Q: What does transition-state theory on rev-vdW-DF2//r²SCAN+rVV10 give for the reaction SnH4(g) + H* → SnH3* + H2(g) (exchange with a surface group; the two bonds swap partners) at a surface Sn atom next to Ge on hydrogen-passivated germanium (001) surface with 2×1 periodicity (2.56 nm² simulation cell) (remark: not checked against measurements)?
A: The log10 r (r in s⁻¹ per free site), from the gas phase at 1 Torr and 300 °C is -5.0, the log10 r (r in s⁻¹ per free site), from the gas phase at 1 Torr and 400 °C is -3.8, the log10 r (r in s⁻¹ per free site), from the gas phase at 1 Torr and 500 °C is -2.9, the log10[k(300 °C)/s⁻¹], starting from the adsorbed state is 3.2 and the log10[k(400 °C)/s⁻¹], starting from the adsorbed state is 4.5.

Q: What does optB88-vdW on rev-vdW-DF2 geometries give for an ordered monolayer of the thiol C8H18S (R-SH → RS* + ½ H2, R = octyl) on bare Ni(111) surface (remark: this kind of calculation missed its lab check)?
A: The packing density with the lowest energy per molecule among 3.85, 4.81 and 5.5 is 5.50 molecules/nm².

Task: estimate the hybrid DFT (HSE06) result for an In atom (bonded to 4 O at 2.00 to 2.47 Å and 1 N at 2.15 Å; bonded to the added N; 0.1 Å into the amorphous SiO2 from the interface) at an O vacancy with added N (charge 0; spin moment 1 μB; 1.3 Å into the amorphous InGaZnO4 from the interface) in a stack of SiO₂ on InGaZnO₄ (both amorphous) (remark: one small model of the interface).
Answer: q_In (IAO, ground state) 1.25 e

Q: What does HSE06 on r²SCAN geometries give for an O atom (bonded to 2 In and 1 Ga; 3.80 Å from the defect) at an O vacancy holding one H (charge +1; as H on metal; the missing O was bonded to 2 In and 2 Ga; nearest metals Ga at 2.1 Å, In at 2.2 Å, Ga at 2.4 Å, In at 2.9 Å and In at 3.4 Å) in amorphous In-Ga mixed oxide with a molar In-to-Ga ratio of 1:1 (remark: such values missed their lab check; a learned potential made the glass; the structure isn't a minimum in HSE06)?
A: The oxygen-17 quadrupolar coupling C_Q is 5.91 MHz.

Q: What does DFT (r2SCAN) give for a nitrogen monovacancy next to a substitutional scandium impurity at the aluminum site in wurtzite AlN (P6₃mc, hexagonal) (net charge +1 e) (remark: leaves out electrons in basins with no nucleus)?
A: The average Bader charge of 2 Al atoms 2.4 Å from the defect center (lower-valued of 2 types at that distance) is 1.90 e, the net Bader charge of one aluminum atom located 2.4 Å from the center of the defect, for the higher-valued of 2 kinds of site there is 2.07 e, the N Bader charge (mean of 3 atoms, 2.5 Å from defect centre) is -2.24 e, the q_Bader(N) for one atom 2.8 Å from the defect center is -2.40 e, the N Bader charge (mean of 4 atoms, 3.2 Å from defect centre) is -2.40 e and the Al Bader charge (mean of 2 atoms, 3.3 Å from defect centre) is 2.40 e.

Task: estimate the r²SCAN+rVV10 result for the nickel interstitial in BiSbTe₃ (P2/m, monoclinic) (alloy with an ordered atomic arrangement) (remark: a lower state may be missing).
Answer: number of unpaired electrons per defect of charge +2 2, number of unpaired electrons per defect of charge 0 0.0 and m_loc(Ni), q = +2, PAW-sphere projection 1.12 μ_B

Task: estimate the hybrid DFT (HSE06) result for a substitutional chlorine impurity at the oxygen site next to a substitutional beryllium impurity at the gallium site in β-Ga₂O₃ (charge +1, spin 1/2, on the Ga site with 4 O at a mean 1.84 Å and the O site with 3 Ga at a mean 1.91 Å, about C1 symmetry, nucleus: Ga with 4 O at 1.82 to 1.88 Å, 3.27 Å from the atom with the most spin) (remark: the isotropic part lacks core polarization).
Answer: ⁶⁹Ga A-tensor eigenvalue of least magnitude -34.1 MHz, intermediate-magnitude principal value of the ⁶⁹Ga hyperfine tensor -35.3 MHz and largest-magnitude principal value of the ⁶⁹Ga hyperfine tensor -36.1 MHz

Q: What does r²SCAN+rVV10 give for the reaction Sr-O + H2 → Sr-H + H-O of one molecule with one Sr-O bond in SrTiO₃ in non-crystalline form (one scissile bond of 2.54 Å picked for a low-energy TS, attacked Sr centre bearing 7 O, departing O bearing 1 Ti and 3 Sr at 100°, 104° and 146° to the scissile bond) (remark: barely checked against measurements; a learned potential made the glass; other bonds change too; probably about 0.2 eV too low, to judge by coupled cluster on molecules; the search is unsure in glasses with a metal; reducing the cations instead may be far more favourable; the attacked bond doesn't fully break)?
A: The transition-state energy relative to the gas-phase molecule and pristine glass is 0.27 eV.

Q: What does HISS give for the nickel interstitial in monoclinic HfO₂ (overall spin moment 1 μB when the defect charge is -1, 0 μB when it is -2) (remark: one charge is never the lowest (negative U); a lower electronic state was found; one vibration describes it poorly; such barriers missed their lab check, and real ones can be far lower)?
A: The height of the crossing point above the initial-state minimum in the configuration coordinate diagram, electron capture at q = -1 is 0.29 eV and the electron capture barrier from Marcus theory (initial charge state -1) is 0.16 eV.

Q: What does r²SCAN+rVV10 give for an individual gallium adatom on the surface of monolayer 1T-PtSe₂ (remark: may depend on the cell and k-mesh)?
A: The adatom–Se bond length (shortest) at the lowest-barrier diffusion transition state is 2.76 angstrom, the adatom height at the transition state of the easiest hop, relative to the clean surface's outermost atom is 2.05 angstrom, the Bader charge in the transition state (TS) of the easiest hop is 0.53 e and the absolute value of the Hirshfeld-projected spin moment on the adatom, easiest-hop TS is 0.09 μ_B.

Task: estimate the rev-vdW-DF2//r²SCAN+rVV10 result for the etch step (*Si)2CF2 + HF(g) → (*Si)CHF2 + *SiF (HF breaking the C-Si back bond; once the site has reacted with 1 F2; C in place of the reacting Si atom) on Si(100)-(2×1), with one F on each dimer atom (1.18 nm² cell) (remark: not checked against measurements).
Answer: ΔE_rxn (separated reactants → product, best site found) -1.13 eV

Q: What does DFT (r2SCAN) give for the 12 O atoms (those within 4 Å of the defect) at an O vacancy holding one H (charge -1; as H on metal; the missing O was bonded to 1 Ga and 3 Zn; nearest metals Zn at 1.9 Å, Zn at 2.0 Å, Ga at 2.1 Å, Zn at 2.7 Å and Ga at 2.8 Å) in amorphous InGaZnO_x (In/Ga/Zn molar ratio 1/3/6) (remark: not checked against measurements; a learned potential made the glass; metals trap two of the electrons, and in HSE06 such forms are almost never as stable as charge +1; without the cell's charged background, about 0.2 eV higher per unit of positive charge)?
A: The average defect-induced change in the initial-state O 1s binding energy of the same atoms is -0.07 eV.

Task: estimate the ωB97M-V/SMD//B3LYP-D4 result for the aqueous oxidation of the Si-H bond of SiH(CH3)2-H (a cluster model of hydrogen-rich SiC or SiCO) by peracetic acid (3 further explicit waters, etchant at 1 mol/L, one-step oxidation) (remark: this method missed its lab check; probably too high, as this functional overestimates saddles with a long O-O bond).
Answer: electronic energy of the transition state relative to the separated reactants (Si-O forms, H-O forms, Si-H breaks, O-O breaks and 2 H transfers) 97.0 kJ/mol

Q: What does DFT (r2SCAN) give for Zn dissolved in MoC (molybdenum carbide) (P-6m2, hexagonal) (rich limits from the elemental reference phases or the onset of spontaneous vacancy formation, neglecting secondary compound phases) (remark: this method missed its lab check)?
A: The Q (V_C mechanism, equilibrium, Mo-rich, from the most stable site) is 4.65 eV and the equilibrium activation energy for diffusion by the C vacancy mechanism, relative to its most stable site (C-rich limit) is 5.93 eV.

Q: What does DFT (r2SCAN) give for MgAl2O4 (Fd-3m) (spinel structure, in shear on (111) along [1-10], other stresses relaxed) (remark: past the first instability in r2SCAN)?
A: The minimum eigenvalue of the acoustic tensor at 28% shear strain is 40.5 GPa, the minimum eigenvalue of the acoustic tensor at 31.5% shear strain is 46.3 GPa, the minimum eigenvalue of the acoustic tensor at 35% shear strain is 39.7 GPa and the minimum eigenvalue of the acoustic tensor at 38.5% shear strain is 20.5 GPa.

Task: estimate the r²SCAN molecular dynamics result for the recoil ejection of AlCl2 from the surface of initially clean Al(111) surface with Cl at a coverage of 7.3 × 10¹⁴ cm⁻² (single 6.847 eV recoil event, entire AlCl₂ fragment knocked perpendicularly away from the surface, initially held by 2 Al–Cl bonds with its Al atom 2.07 Å lower than the highest atom, lateral cell area 0.83 nm², 0 K) (remark: the fragment may still share charge with the slab where its flight was stopped).
Answer: ejection angle from the surface normal as the AlCl₄ clears the surface 2 °, parallel kinetic energy E_∥ of AlCl₄ on clearing the surface 0.00 eV, kinetic energy of the AlCl₄ group about its centre of mass as it comes free 2.20 eV, substrate kinetic energy as AlCl₄ escapes from the surface 0.18 eV and displacement of the most displaced slab atom as the departing AlCl₄ clears the surface 0.50 angstrom

Task: estimate the transition-state theory with Eckart tunneling on ωB97M-V//ωB97X-D3(BJ) result for the gas-phase abstraction Rh(EtCp)(chd) + CH3 → Rh(cyclo[C(CHCH3)CHCHCHCH])(chd) + CH4 (chd: 1,3-cyclohexadiene) (remark: not checked against measurements).
Answer: log10 of the per-collision reaction probability at 100 °C in the high-pressure limit -8.7, log10 of the per-collision reaction probability at 200 °C in the high-pressure limit -7.8, log10 of the per-collision reaction probability at 300 °C in the high-pressure limit -7.2 and log10 of the per-collision reaction probability at 400 °C in the high-pressure limit -6.7

Task: estimate the DFT (r2SCAN) result for a substitutional vanadium impurity at the indium site in zinc blende InAs (charge state 0, 2 unpaired spins).
Answer: V-As bond length (4 nearest As atoms) 2.50 angstrom

Q: What does r²SCAN+rVV10 give for a ZrO₂(100) thin-film capacitor (tetragonal P42/nmc polymorph) with Ta-terminated TaN(111) electrodes at zero bias (short circuit) (8 cation planes, film clamped to the polar phase's lattice, pseudocubic indices, fourfold axis in-plane along the polar phase's long axis, rock-salt TaN strained to the film, abrupt single-domain model) (remark: not checked against measurements; an electrode reconstructed)?
A: The polarisation perpendicular to the film for its central atomic structure at E = 0, relative to Fm-3m fluorite is 7.2 μC/cm², the electric displacement field at the center of the film is 7.7 μC/cm² and the out-of-plane strain at the film center relative to bulk with the same in-plane lattice parameters is 0.1 %.

Q: What does DFT (PBEsol) give for the band of the O-H stretch of OH bonded to Si (one mode per cell) at the reacting site after the step O-H* + HfCp2Cl2 → O-Hf(C5H5)2Cl* + HCl on α-cristobalite SiO2(101) with 4.9 single silanols per nm² (1.6 nm² cell) (remark: such values missed their lab check in r2SCAN+rVV10; the product may have lower forms)?
A: The ν̃_harm is 3708 cm^-1.

Task: estimate the r²SCAN+rVV10 on r²SCAN geometries result for cobalt interstitial in amorphous Sc₂O₃ (charge state +3, E_F at midgap, averaged over the lowest-energy site of each cell) (remark: not checked against measurements; a learned potential made the glass).
Answer: E_sol vs. bulk Co 1.56 eV and incorporation energy relative to an isolated Co atom -3.33 eV

Q: What does r²SCAN+rVV10 give for a 6-atom Fe cluster on Ag(111) (lowest form found, unreacted with the surface) (remark: this method missed its lab check)?
A: The energy released per atom when isolated adatoms aggregate into the cluster (positive if exothermic) is 0.95 eV, the adatom detachment energy (one atom, final state an isolated adatom) is 1.13 eV, the E_form per atom (vs. bulk metal) is 1.51 eV, the average binding energy per atom of the supported cluster, free-atom reference (positive = bound) is 3.37 eV, the fragmentation energy into adsorbed clusters of 4 and 2 atoms is 2.20 eV and the fragmentation energy into adsorbed clusters of 3 and 3 atoms is 1.83 eV.

Task: estimate the PBEsol on rescaled r²SCAN geometries result for cleavage along the (110) plane of Cu-Au compound CuAu (P4/mmm, tetragonal) (L10 structure, with a stepped cut in a cell of 2.84 × 7.18 Å) (remark: not checked against measurements).
Answer: relaxed work of separation W_sep for the lowest-energy structure found with r2SCAN (both surfaces combined) 2.84 J m⁻²

Q: What does r²SCAN+rVV10 give for free-standing monolayer 1H-MoTe2 with one Te vacancy in the upper face (periodic sheet of 62 atoms per cell)?
A: The calculated gap between the filled and empty levels at Γ is 0.98 eV.